Computed values

rev-vdW-DF2 gives an adlayer of atomic Cl on Si-terminated TiSi(210) (axes b < c < a) (0.97 nm² cell) (remark: not checked against measurements; at best metastable in rev-vdW-DF2) a ΔEf per adsorbate at 12.3 nm^-2 vs. Cl2(g), mean of -1.54 eV.

PBEsol on rescaled r2SCAN geometries predicts that a freestanding 0.8-nm-thick (0001)-oriented thin film of MoP (P-6m2) (5 atomic planes, both outermost planes Mo, [1-100] transport at 300 K) (remark: not checked against measurements; functionals differ widely on its moments) has a ballistic conductance divided by width (Gb/W) of 10.7 G₀/nm, an area-normalized ballistic conductance of 1.05 ×10¹⁵ S/m², a specific ballistic conductance (G/A) divided by its bulk value of 1.69 and a relative conductivity σ/σ_bulk (constant-τ approximation, same τ for both) of 0.868.

DFT (PBEsol) gives grain-boundary Zn in bcc Mo, S3 (111)[1-10] symmetric tilt boundary (1 solute atom per 0.69 nm²) (remark: the same calculation in r2SCAN missed its lab check) an impurity segregation energy from substitutional solution in bulk molybdenum, energetically most favourable site (negative if bound) of -0.51 eV.

RPBE-D3//r2SCAN+rVV10 predicts that atomic N adsorbed on hydroxylated α-Al2O3(0001), with 15.3 bridging OH per nm² (0.73 adsorbates per nm²) (remark: not checked against measurements; at best metastable, as a reacted form is lower in r2SCAN+rVV10) has an energy of adsorption, negative when adsorption is favorable of -0.13 eV and an adsorption energy using one-half the total energy of free N2 as the zero of 4.93 eV.

DFT (r2SCAN) predicts that wurtzite GaN with Mg on 8.33% of the cation sites and Zr on 8.33% of the cation sites ((0001) film at -2% biaxial strain, one quasi-random Ga40Mg4Zr4N48 cell) (remark: not checked against measurements) has a kt2 (electromechanical coupling) of 1.9 %.

DFT (PBEsol) predicts that monoclinic (P21/c) ZrO2 with Y on 12.5% of the cation sites and compensating vacancies on 3.12% of the O sites, with the dopants filling adjacent cation planes in turn, normal to the polar phase's a axis (relaxed lattice, Zr28Y4O62 simulation cell) (remark: not checked against measurements) has a calculated band gap (counting any defect levels) of 3.6 eV.

r2SCAN+rVV10 predicts that a surface Cu atom (bonded to 9 Cu, and to F of the adsorbate; 0.1 Å above the adsorbate-free surface's top heavy atom; one of 2 alike) beside intact adsorbed HfF4 on bare Cu(111) (coverage 1.14 per nm²) has a smallest bonded Cu–Cu distance of 2.51 angstrom, a longest Cu-Cu bond distance of 2.57 angstrom and a copper–fluorine bond distance to the adsorbate of 2.15 angstrom.

LC-ωPBE-D3(BJ)/SMD//B3LYP-D4 predicts that Si–O bond rupture in the SiF3-OSi(NH2)3 cluster model of silicon oxynitride on reaction with H2O in aqueous medium (+3 explicit H2O, pure H2O, associative, not the lowest path found) (remark: this method missed its lab check) has an overall free-energy barrier ΔG‡ (25 °C, largest climb from the reactants or any earlier minimum) of 54.4 kJ mol⁻¹.

rev-vdW-DF2 predicts that TiF4* + Al* → TiF3* + AlF* on Al-terminated Al3Ti(110) (remark: the saddle is only one stage's, and another may be higher; DFT didn't follow the whole path) has a titanium-fluorine distance in the activated complex (bond being broken) of 2.90 angstrom, a length of the forming F-Al bond in the transition state of 1.71 angstrom, a ν‡ (magnitude of the imaginary frequency, fixed slab) of 98 cm^-1, a net Bader charge of the adsorbate at the transition state of -1.84 e and a zero-point energy correction to the forward activation energy of -0.01 eV.

r2SCAN+rVV10 gives a single Au atom on unsupported pristine monolayer hexagonal BN at 4% equibiaxial tensile strain (remark: not checked against measurements) a penetration barrier through the sheet from the landing site of 7.02 eV.

DFT (r2SCAN) gives an In atom (bonded to 6 O; 2.87 Å from the defect) at an O vacancy holding two H (charge +2; as one H on metal and a hydroxyl; the missing O was bonded to 2 In and 2 Zn; nearest metals Zn at 1.7 Å, Zn at 1.9 Å, In at 2.9 Å, In at 3.4 Å and Ga at 3.5 Å) in InGaZnO4 (amorphous, quench rate = 270 K/ps) (remark: such values missed their lab check, which had only other elements; a learned potential made the glass; includes a lasting rearrangement of the glass) a ¹¹⁵In NMR quadrupolar coupling parameter C_Q of 281 MHz and an electric field gradient asymmetry parameter of 0.79.

r2SCAN+rVV10 gives HBr adsorbed on bare rutile TiO2(110) (coverage 0.87 per nm², reacted: split into Br (on Ti) and H (on O), 1 Br-H bond opened) a summed Bader charge over the original adsorbate atoms of 0.08 e and a vacuum-level change caused by the adsorbate of 0.13 eV.